* AlMe3 adsorbed on bare β-Mo2N(001), associative (non-dissociative) adsorption at 0.69 nm⁻²: r2SCAN+rVV10 (remark: the surface is metastable, as it has a lower form) min. d(Al–Mo), adsorbate Al to surface Mo 2.59 Å, min. d(C–Mo), adsorbate C to surface Mo 2.38 Å, largest change in Al-C bond length on adsorption 0.190 Å, largest change in C-H bond length on adsorption 0.019 Å